Simulation summary

[r2SCAN meta-GGA] Ta-doped (10-11)[1-210] symmetric tilt grain boundary in hcp Ru, substitutional at Ru site, 2.53 solute atoms/nm²: closest Ta-Ru approach = 2.64 Å, net Bader charge of the Ta solute atom = 1.41 e, expansion normal to the boundary relative to the clean boundary = 0.05 Å